BAlNAs (No. 26) by PBEsol -> lowest optical phonon frequency at Γ (imaginary shown as negative) 93.44 cm^-1
ordered Zn₀.₅Cd₀.₅Te (No. 115), +3.6% (001) biaxial strain, out-of-plane dimension fixed by bond-order (force field) -> lowest optical phonon frequency at Γ (imaginary shown as negative) 87.16 cm^-1
ordered In₀.₅Al₀.₅P₀.₅As₀.₅ (No. 31) by PET-OMat-S (machine-learned potential) -> lowest optical phonon frequency at Γ (imaginary shown as negative) 38.92 cm^-1
Li₄NH (No. 88), +2% (100) biaxial strain, out-of-plane dimension fixed by PBEsol -> lowest optical phonon frequency at Γ (imaginary shown as negative) 179.0 cm^-1, mean high-frequency relative permittivity 5.310, zero-frequency electronic refractive index (directional average) 2.304
ordered CdS₀.₂₅Se₀.₂₅Te₀.₅ (No. 6) by PET-OMat-S+D3(BJ) (machine-learned potential) -> lowest optical phonon frequency at Γ (imaginary shown as negative) 16.39 cm^-1
CsLiMoS₄ (No. 216) by PET-MAD-S 1.6 (machine-learned potential) -> lowest optical phonon frequency at Γ (imaginary shown as negative) -60.92 cm^-1
WMoS4 (P-6m2), at 1.5 GPa by PBE+D3(BJ) -> lowest optical phonon frequency at Γ (imaginary shown as negative) 38.47 cm^-1
HgSe₂ (No. 205), constrained to the HgS₂ lattice by PBE+D3(BJ) -> lowest optical phonon frequency at Γ (imaginary shown as negative) -35.96 cm^-1
In2SbAs (P-4m2) by r²SCAN -> lowest optical phonon frequency at Γ (imaginary shown as negative) 37.91 cm^-1
AuCl (No. 186) by PBE (remark: doubtful: it relaxed to a cell whose proportions differ from the given one's by over 8%) -> lowest optical phonon frequency at Γ (imaginary shown as negative) -70.86 cm^-1
α-GeS, +3.6% biaxial strain parallel to (100) by rev-vdW-DF2 -> lowest optical phonon frequency at Γ (imaginary shown as negative) 50.83 cm^-1
PtCoSi4 (R-3m) by SevenNet-l3i5 (machine-learned potential) -> lowest optical phonon frequency at Γ (imaginary shown as negative) 73.74 cm^-1
ordered ZnS₀.₅Se₀.₅ (No. 166) by PBEsol -> lowest optical phonon frequency at Γ (imaginary shown as negative) -54.48 cm^-1
ZrSc₃N₄ (No. 221) by PBEsol -> lowest optical phonon frequency at Γ (imaginary shown as negative) 237.6 cm^-1
SrCaAlTaO₆ (No. 216) by PET-OMat-S (machine-learned potential) -> lowest optical phonon frequency at Γ (imaginary shown as negative) -138.0 cm^-1
CdCl2 (R-3m) by PBEsol+D3(BJ) -> lowest optical phonon frequency at Γ (imaginary shown as negative) 136.9 cm^-1
zircon-type ScPO₄ (No. 141), -0.75% uniaxial deformation along [110] by PBEsol -> lowest optical phonon frequency at Γ (imaginary shown as negative) 118.4 cm^-1, mean high-frequency relative permittivity 3.844, zero-frequency electronic refractive index (directional average) 1.961
IrCo₃GeSi₃ (No. 146), at a pressure of 7.5 GPa by SevenNet-l3i5 (machine-learned potential) -> lowest optical phonon frequency at Γ (imaginary shown as negative) 111.5 cm^-1
ordered Sc₀.₇₅In₀.₂₅N (No. 47) by PBEsol -> lowest optical phonon frequency at Γ (imaginary shown as negative) 125.7 cm^-1
ScGaGeSiO₇ (No. 1), -3% (001) biaxial strain, out-of-plane dimension fixed by r²SCAN -> lowest optical phonon frequency at Γ (imaginary shown as negative) 133.1 cm^-1, mean high-frequency relative permittivity 3.451, zero-frequency electronic refractive index (directional average) 1.858
SrSc₂NbO₆ (No. 155) by MACE-MPA-0 (machine-learned potential) -> lowest optical phonon frequency at Γ (imaginary shown as negative) -261.9 cm^-1
FePtPdNi (No. 160) by PET-OMat-S (machine-learned potential) -> lowest optical phonon frequency at Γ (imaginary shown as negative) 61.38 cm^-1
Be₂RuPt (No. 123) by PBE -> lowest optical phonon frequency at Γ (imaginary shown as negative) 110.1 cm^-1
orthorhombic As by PBE+D3(BJ) -> lowest optical phonon frequency at Γ (imaginary shown as negative) -26.02 cm^-1